{"formula": "pristine tungsten (100) surface", "case": "one impact of a neutral 25 eV He atom, incident along the normal, on a line that passes 0.19 Å from W 1.5 Å below the top and 0.21 Å from W 4.7 Å below the top, slab at 0 K", "xc": "r2SCAN molecular dynamics", "remark": "one trajectory, not a mean", "max. He depth relative to the highest host atom (positive below, negative above) [Å]": 0.53, "projectile–W d_min over the whole run [Å]": 1.01, "energy of the most energetic W recoil in the target [eV]": 1.73}